Computed values

formula; case; theory; remark; magnitude of the electrostatic potential step across a lone α-In2Se3 layer on this lattice [V]
bilayer of α-In2Se3 (fourfold side down) sliding from AbBcA BcCaB to AbBcA CaAbC stacking; registry given bottom first, anions in caps; r2SCAN+rVV10; not checked against measurements; 1.364